Computed values

formula & space group & case & functional & result \\
\hline
Sb2S & #64 & pressurized to 6 GPa & GGA-PBEsol & density of electronic states g(E) within roughly 0.4 eV on either side of the Fermi level 0.460 states/eV per atom \\
IrPt7Si8 & #6 & under biaxial strain of -3% in the (100) plane & r²SCAN & density of electronic states g(E) within roughly 0.4 eV on either side of the Fermi level 0.229 states/eV per atom; energy relative to the unstrained structure 31.21 meV/atom; average of the two in-plane principal stresses (tension taken as positive) -11.48 GPa \\